{"formula": "gaseous Sn(iPr)", "case": "name: isopropyltin", "xc": "ωB97X-D3(BJ)", "Sn Hirshfeld charge [e]": 0.18, "Hirshfeld (stockholder) charge of the propan-2-yl group [e]": -0.18, "Hirshfeld atomic spin population of tin": 0.91, "Hirshfeld spin population on the isopropyl ligand": 0.09}
{"formula": "SiH3Cl on clean Ru(0001)", "case": "coverage 0.99 per nm², reacted: split into SiCl (on Ru) and 3 × H (on Ru), 3 Si-H bonds opened", "xc": "RPBE", "remark": "the same calculation in r2SCAN+rVV10 missed its lab check", "reactive chemisorption energy, gas-phase reference (negative = exothermic) [eV]": -2.78}
{"formula": "reaction SiHClBr2(g) + e⁻ → SiHClBr⁻(g) + Br(g)", "xc": "CCSD(T)//ωB97X-D3(BJ)", "remark": "not checked against measurements", "thermochemical threshold E_th(0 K) [eV]": 1.44}
{"formula": "zinc-blende Si0.5Ge0.5", "case": "fluorine in an interstitial position, an ordered alloy, charge -1, atom: Si with 4 Ge at 2.39 to 2.42 Å and 1 F at 2.52 Å, 2.5 Å from the defect", "xc": "HSE06 ΔSCF on r²SCAN geometries", "remark": "such values missed their lab check; one k-point can split like atoms by about 0.3 eV; the frozen core may make Si's shifts 10 to 20% too large", "Si 2p XPS chemical shift relative to the defect-free host [eV]": -0.32}
{"formula": "HF adsorbed on amorphous SiO2 with 2.1 OSiMe3 and 2.1 OH per nm²", "case": "coverage 0.69 per nm², intact", "xc": "ωB97M-V//r²SCAN+rVV10", "remark": "not checked against measurements; distant slab atoms move, so it may depend on the cell's size; one small patch, and a learned potential made the glass; the surface is metastable, as it has a lower form", "adsorption energy (negative if bound) [eV]": -0.53}
{"formula": "gaseous CF2ClBr", "case": "name: bromochlorodifluoromethane", "xc": "CCSD(T)//ωB97X-D3(BJ)", "remark": "not checked against measurements; spin-contaminated", "first VDE of the corresponding monoanion [eV]": 2.86}
{"formula": "the reaction Al(CH3CH(CH2)CH3)Cl2* → Al(CH3CH(CH2)CH3)Cl* + Cl* on Al/Ir-terminated IrAl(110)", "xc": "optB88-vdW//rev-vdW-DF2", "remark": "the same calculation in rev-vdW-DF2 missed its lab check; the saddle has no imaginary mode on a rigid slab", "activation energy from the adsorbed reactant [eV]": 0.38, "E_TS − E(gas-phase reactant) [eV]": -1.83}
{"formula": "amorphous gallium-zinc oxide (1:5 Ga:Zn)", "case": "Zn atom (bonded to 4 O; 3.91 Å from the defect) at an O vacancy holding two H (charge +2; as one H on metal and a hydroxyl; the missing O was bonded to 4 Zn; nearest metals Zn at 2.1 Å, Zn at 2.2 Å, Zn at 2.3 Å, Zn at 2.8 Å and Zn at 3.7 Å)", "xc": "HSE06 on r²SCAN geometries", "remark": "such values missed their lab check; a learned potential made the glass", "⁶⁷Zn quadrupolar coupling constant C_Q [MHz]": 20.7}
{"formula": "β-Si3N4(0001) with 6.0 OH and 6.0 NH per nm²", "case": "etch step (*N)2(*NH)Si(OH) + HCl(g) → (*N)2(*NH)SiCl + H2O(g) (HCl replacing OH), 1.50 nm² cell", "xc": "HSE06-D3(BJ)//r²SCAN+rVV10", "remark": "r2SCAN+rVV10 missed its lab check on barriers; a lower path may exist; the surface is metastable, as it has a lower form", "E_a (from the adsorbed state) [eV]": 1.88, "transition-state energy relative to the separated reactants [eV]": 1.52, "E_a,rev (from adsorbed products) [eV]": 1.72}
{"formula": "Ni(iPr-amd) adsorbed on Ni/Si-terminated NiSi(111)", "case": "iPr-amd: N,N'-diisopropylacetamidinate", "xc": "rev-vdW-DF2", "smallest bond length between Ni of the adsorbate and Si of the surface [Å]": 2.22, "shortest Ni-Ni bond length at the adsorbate/surface interface [Å]": 2.52, "smallest bond length between N of the adsorbate and Si of the surface [Å]": 1.85, "length of the longest C-C bond within the adsorbed species [Å]": 1.53, "Ni–N bond distance in the adsorbate [Å]": 1.93, "longest intra-adsorbate C-N bond length [Å]": 1.49}
{"formula": "bare Cu2O(111) surface", "case": "ordered monolayer of the carboxylic acid C7H6O2 (R-COOH → RCOO* + H*, R = phenyl, H* on a surface anion), 4.84 molecules per square nanometre, with 3 in the computational cell", "xc": "rev-vdW-DF2", "remark": "not checked against measurements; a non-stoichiometric surface may be more stable; not every molecule is bonded to the surface; protons moved, so the layer isn't quite the equation's product; includes a rearrangement of the surface", "per-molecule reaction energy ΔE_r (from the uncoated surface and gaseous reactant, ΔE_r < 0 favorable) [eV]": -1.55, "area-normalised energy of reaction between the uncoated substrate and the vapour (negative when exothermic) [eV/nm²]": -7.5}
{"formula": "O vacancy holding two H in amorphous In-Zn oxide (In:Zn = 1:3)", "case": "average over sites", "xc": "DD-PBE0 + transition-state theory with r²SCAN prefactors", "remark": "a learned potential made the glass; not checked against measurements; in r2SCAN it would probably ionise first at some sites; a larger cell would probably lower r2SCAN's barrier at some sites", "log10 of the lowest-barrier reaction rate (per second) from two H on metals to one H on metal and a hydroxyl at 100 °C in charge state 0": -3.1, "log10 of the lowest-barrier reaction rate (per second) from two H on metals to one H on metal and a hydroxyl at 250 °C in charge state 0": 1.5, "log10 of the lowest-barrier reaction rate (per second) from two H on metals to one H on metal and a hydroxyl at 400 °C in charge state 0": 4.1}
{"formula": "wurtzite-type Al0.75Sc0.25N with gallium substituted on 8.33% of the cation sites", "case": "(0001) thin film under -3% biaxial strain, one quasirandom Al32Sc12Ga4N48 supercell, monodomain state", "xc": "r²SCAN", "remark": "not checked against measurements", "piezoelectric stress constant e33 [C/m²]": 1.23, "piezoelectric stress constant e31 [C/m²]": -0.76, "piezoelectric stress constant e15 [C/m²]": -0.49, "effective piezoelectric stress coefficient e31,f of a clamped film [C/m²]": -1.25}
{"formula": "antiperovskite Ti3InC", "sg": "Pm-3m", "case": "r2SCAN structure", "xc": "LAK + Boltzmann transport with a constant relaxation time", "remark": "the same calculation in r2SCAN missed its lab check on Hall coefficients for a constant mean free path", "ordinary R_H at 295 K (low-field limit, negative if electron-like) [×10⁻¹⁰ m³/C]": 2.05}
{"formula": "zinc replacing silicon at a (112)[1-10] symmetrical tilt boundary in C11b MoSi2", "case": "4.89 at/nm² of solute", "xc": "PBEsol + Landauer transport", "remark": "the same calculation in r2SCAN missed its lab check on pure metals' clean boundaries; may not be converged; sensitive to the cell, as the crystal has few channels", "Δγ_GB (specific resistance change from the clean GB) [fΩ m²]": 7.3, "resistance–area product (RA) [fΩ m²]": 21.0, "mean reflection coefficient for electrons [%]": 75.2, "Landauer conductance divided by cross-sectional area [×10¹⁵ S/m²]": 0.03580}
{"formula": "wurtzite-type Al0.67Sc0.33N with lanthanum substituted on 12.5% of the cation sites", "case": "fully relaxed, one Al26Sc16La6N48 SQS, uniform switching through the layered hexagonal (P6_3/mmc) structure", "xc": "r²SCAN+rVV10", "remark": "not checked against measurements", "barrier height for polarization switching [meV per formula unit]": 136.8, "energy of the switched state referenced to the as-built state, dopants staying on the same sites [meV per formula unit]": 21.6, "P_sp (half the switching charge along c) [μC/cm²]": 100.6}
{"formula": "W", "sg": "Im-3m", "case": "Ge on W's site at the top of the slip by 1/2[11-1] on (112)", "xc": "r²SCAN", "remark": "not checked against measurements", "segregation energy at the site closest to the fault plane (negative = bound) [eV]": -1.304}
{"formula": "gas-phase EI fragmentation C4F10 + e⁻ → [CF3CFCF2CF3]⁺ (rearrangement ion) + F + 2e⁻", "case": "parent molecule: decafluorobutane", "xc": "PBE0-D3(BJ)//ωB97X-D3(BJ)", "thermochemical threshold E_th(0 K) [eV]": 14.22}
{"formula": "TiN", "sg": "Fm-3m", "case": "slip by 1/2[1-10] on (110), under 3% tensile strain along the plane's normal, counting the work against that constant stress", "xc": "RPBE on r²SCAN geometries", "remark": "not checked against measurements", "unstable stacking-fault energy, relaxed only along the normal [mJ/m²]": 685}
{"formula": "amorphous indium-zinc oxide (1:1 In:Zn)", "case": "O atom (bonded to 1 In and 3 Zn at 2.00 to 2.08 Å), quenched, defect-free, sample ID 4", "xc": "r²SCAN with semicore states", "remark": "such values missed their lab check; a learned potential made the glass", "oxygen-17 quadrupolar coupling C_Q [MHz]": 3.47}
{"formula": "(0001)-oriented α-Al2O3 with its surface hydroxylated to 15.3 bridging OH per nm²", "case": "surface O atom (bonded to H and 2 Al, and to Hf of the adsorbate; donating 2 H bonds to O; level with the adsorbate-free surface's top heavy atom; one of 3 alike) beside intact adsorbed Hf(OMe)4, coverage 0.73 × 10¹⁴ cm⁻²", "xc": "HSE06 ΔSCF on r²SCAN+rVV10 geometries", "remark": "its lab check passed, but had no case like this", "O 1s core ionization energy (relative to the vacuum level of the surface with no adsorbate, calibrated using one experimental peak) [eV]": 535.73, "binding energy offset of the oxygen 1s photoemission peak from the substrate's own peak [eV]": 1.57}
{"formula": "perovskite-phase BaTiO3 with Sn occupying 4 of the Ti sites in 8 formula units", "case": "Cc (No. 9), one stress-free SQS cell, pseudocubic setting with a ≤ b ≤ c", "xc": "PBEsol", "remark": "the same calculation in r2SCAN+rVV10 missed its lab check; the cell is polar, so this may be a frozen ferroelectric's response", "soft-mode frequency ω_s in the a direction [cm⁻¹]": 95, "b-axis soft-mode frequency [cm⁻¹]": 208, "soft-mode frequency (E ∥ c) [cm⁻¹]": 208, "soft-mode share of the a-axis lattice permittivity": 0.11, "soft-mode dielectric strength normalised to the sum over all polar phonons (E ∥ b)": 0.13, "ratio of the soft-mode dielectric strength to the ionic permittivity along c": 0.13}
{"formula": "wurtzite CoO(0001) with 5.7 bridging OH per nm² (a model of cobalt's native oxide)", "case": "tetrakis(dimethylamido)hafnium adsorbed on a full inhibitor layer of acetylacetone (enol) (bound by Hacac + OH* → C5H7O2* + H2O; 2.8 per nm²), 1.40 nm² cell", "xc": "optB88-vdW//r²SCAN+rVV10", "remark": "not checked against measurements; this method nearly closes the oxide's gap", "non-dissociative adsorption energy (negative if bound) [eV]": -0.94}
{"formula": "cubic diamond (C)", "case": "substitutional hydrogen impurity, q = +1, H relaxed off-site, no electron–phonon scattering, defect density 1e20 cm⁻³, T = 300 K, relaxation time approximation", "xc": "PBEsol (partly with r²SCAN force constants) + T-matrix and Boltzmann transport", "remark": "the same calculation in r2SCAN missed its lab check on dopants that give free carriers; from a small supercell, whose images affect the defect strongly", "frequency below which phonons carry 50% of the heat [THz]": 5.8, "cutoff phonon mean free path for 50% accumulation of κ_lat [nm]": 1200}